DFT results

Crystal, Case, Method, Remark, Result
low-quartz SiO₂ (0001) surface capped with F at 9.7 atoms per nm², "etch step (*O)2SiF2 + HCl(g) → (*O)SiClF2 + *OH (HCl breaking the Si-O back bond), cell area 1.44 nm²", r2SCAN+rVV10, -, zero-point correction to the activation barrier (from the adsorbed state) 0.01 eV; zero-point correction to the transition-state energy (relative to the separated reactants) 0.05 eV; zero-point correction to the adsorption energy before reaction 0.03 eV; zero-point correction to the reaction energy (from the separated reactants to the product) 0.11 eV
Sb on Sn's site beside a vacancy of S in free-standing monolayer 1T-SnS2, -, rev-vdW-DF2, such values missed their lab check, transition level above valence band (+2/+1) -0.60 eV; transition level below conduction band (+2/+1) 2.08 eV; transition level relative to the vacuum level (+2/+1) -7.54 eV; transition level above valence band (+1/0) 1.12 eV; transition level below conduction band (+1/0) 0.36 eV; transition level relative to the vacuum level (+1/0) -5.82 eV
Ru/Si-terminated CsCl-structured RuSi(110) with adsorbed cyclo[C(CH₂CH₃)(SiI₃)CHCHCHCH], -, r2SCAN+rVV10//rev-vdW-DF2, the same calculation in rev-vdW-DF2 missed its lab check, "adsorption energy (negative if bound) -1.53 eV; formation energy (against CH4(g), SiH4(g), HI(g) and H2(g)) 4.34 eV"
Rh(CH₂CHCH)(CO)₂* dissociation into Rh(CO)₂* and CH₂CHCH* on Rh(111), -, optB88-vdW//rev-vdW-DF2, the same calculation in rev-vdW-DF2 missed its lab check; DFT didn't follow the whole path, activation barrier from the adsorbed reactant 0.65 eV